Calculated properties

HSE06 gives CdHfCl6 (P-31c) a calculated Eg of 5.06 eV.